According to LAK ΔSCF on r²SCAN geometries, a Ga atom (neighbours O at 1.86, 1.90, 1.95 and 1.99 Å; H at 1.72 Å; nearest metal Ga at 3.00 Å; 1.72 Å from the defect) at an O vacancy holding two H (charge +2; as one H on metal and a hydroxyl; the missing O was bonded to 2 In and 2 Ga; nearest metals Ga at 1.8 Å, In at 2.0 Å, Ga at 2.4 Å, In at 2.6 Å and In at 3.7 Å) in a-InGaZnO4 model prepared by cooling at 270 K/ps (remark: not checked against measurements; a learned potential made the glass; without the cell's charged background, about 0.2 eV higher per unit of positive charge) has a XPS chemical shift ΔE_b of the Ga 2p level relative to its mean in the defect-free film of 0.40 eV.
According to ωB97M-V//ωB97X-D3(BJ), gaseous NiO(OH) (name: hydroxooxonickel) has a Ni(3d) character of the attached electron's orbital at the anion's equilibrium geometry of 63 %, a Ni(4s) character of the attached electron's orbital at the anion's equilibrium geometry of 27 %, an O(2p) character of the attached electron's orbital at the anion's equilibrium geometry of 9 % and a r.m.s. radius of the attached electron's orbital in the geometry-optimised anion of 1.1 Å.
At the BEEF-vdW on rescaled rev-vdW-DF2 geometries level, O substituting for one Ti atom in the first layer of the Ti(0001) surface (structural relaxation displaces oxygen from the site) (remark: the same calculation in rev-vdW-DF2 missed its lab check on pure metals; magnetic, but relaxed without spin; metastable, as the impurity lies lower away from the site) shows an O-for-Ti substitutional energy with μ(O) = E(H2O, gas) − E(H2, gas) and μ(Ti) = E(solid Ti) per atom of -2.18 eV and an E_segr from a like site at 4.5 Å depth to this site (negative if exothermic) of -1.14 eV.
At the r2SCAN level, a B_i center in B-Nb2O5 in C2/c shows a nearest-neighbor B-O distance (charge state +3) of 1.36 Å and a nearest-neighbor B-O distance (charge state +2) of 1.36 Å.